Simulation summary

Crystal, Case, Functional, Remark, Result
(111) surface of TiN with a full NH overlayer where the next nitrogen layer would lie, "C atom (in C2H6Al; bonded to 3 H and Al; one of 2 alike) of the adsorbed product of the step N-H* + AlMe3 → N-AlMe2* + CH4, coverage 1.08 per nm²", r²SCAN on r²SCAN+rVV10 geometries, an idealized termination; the product may have lower forms; the hole is probably overscreened in this small cell, q_Bader(C) with the core hole (hole charge included) -1.34 e; gain in QTAIM electron population of the adsorbate due to the core hole (exaggerates the charge transfer) 0.27
β-Si3N4(0001) with 6.0 F and 6.0 NH per nm², "etch step (*N)2(*NH)SiF + CF4(g) → (*N)2SiF2 + *NH(CF3) (CF4 breaking the Si-N back bond (to *NH)), 1.50 nm² cell", r²SCAN+rVV10, not checked against measurements, adsorption energy E_ads before reaction (negative = exothermic) -0.28 eV; energy of the product state with respect to the non-interacting reactants 2.65 eV; energy of reaction from isolated reactants to product at the most favorable site sampled 2.31 eV
"Si(111), with one OH on each top Si atom", "etch step (*Si)3Si(OH) + HCl(g) → (*Si)2SiCl(OH) + *SiH (HCl breaking the Si-Si back bond), 1.15 nm² cell", HSE06-D3(BJ)//r²SCAN+rVV10 with a CCSD(T) cluster correction, not checked against measurements, energy of the product state with respect to the non-interacting reactants -0.07 eV
"GaAs:Sn (F-43m, N_Sn = 6.9×10²⁰ cm⁻³, 3.12% of As sites)", "periodic array of neutral dopants, at the undoped r2SCAN lattice, no spin-orbit coupling", r2SCAN meta-GGA, not checked against measurements, number of delocalised holes introduced per dopant 1
Ge(110) whose top-layer Ge atoms each carry one F, "etch step (*Ge)GeF3 + H(g) → *Ge• + GeHF3(g) (H• breaking the last Ge-Ge back bond; once the site has reacted with 2 F2), 1.36 nm² cell", transition-state theory on r²SCAN+rVV10, this method missed its lab check on barriers; a barrierless path may exist; semilocal DFT tends to lower or remove radicals' barriers, log10 of the reaction rate per free site (s⁻¹) from the gas at 1 Torr and 25 °C -1.7; log10 of the reaction rate per free site (s⁻¹) from the gas at 1 Torr and 250 °C 1.2; log10 of the reaction rate per free site (s⁻¹) from the gas at 1 Torr and 600 °C 2.8
Ni(dmap)2 adsorbed on Ni/Si-terminated NiSi(010) (axes b < a < c), dmap: 1-dimethylamino-2-propoxide, rev-vdW-DF2, "this method missed its lab check; some starts fell apart, so it may be short-lived", "adsorption energy E_ads (negative = bound) -3.67 eV; formation energy relative to Ni(s), CH₄(g), H₂O(g), NH₃(g) and H₂(g) 6.15 eV"
Rh(100) with adsorbed cyclo-CH₂CHCHCH₂CHCHCHCH, -, detailed balance with unit sticking on rev-vdW-DF2, this method missed its lab check on binding energies, log10 of the desorption rate constant in s⁻¹ at 200 °C -20.9; log10 of the desorption rate constant in s⁻¹ at 300 °C -13.9; log10 of the desorption rate constant in s⁻¹ at 400 °C -9.1
pre-reaction complex of the gas-phase insertion RhCl(PF₃)₂ + SiCl₂ → Rh(SiCl₃)(PF₃)₂, singlet, r²SCAN-D4//ωB97X-D3(BJ), not checked against measurements, H − H(separated reactants) at 298 K -134.0 kJ/mol